DFT results

* gaseous Mo(OH)3, name: trihydroxomolybdenum: B2GP-PLYP-D3(BJ)//ωB97X-D3(BJ) (remark: not checked against measurements; spin-contaminated) vertical electron affinity 0.43 eV, adiabatic electron affinity 0.68 eV, anion vertical detachment energy 0.82 eV